| formula | space group | functional | hole conductivity effective mass (directional harmonic mean) [m0] |
|---|---|---|---|
| As2O3 | R3m, rhombohedral | GLLB-SC | 1.501 |
| Cu2MgGeSe4 | I-4 | WC | 0.201 |